{"formula": "monoclinic ZrO2", "sg": "P21/c", "case": "Nb on Zr's site next to interstitial O, charge -2, spin 1/2, about C1 symmetry, nucleus: Zr with 8 O at 2.08 to 2.52 Å, 3.39 Å from the atom with the most spin", "xc": "HSE06", "remark": "not checked against measurements", "quadrupole coupling eQVzz/h of ⁹¹Zr [MHz]": 36.6, "field-gradient asymmetry η": 0.41}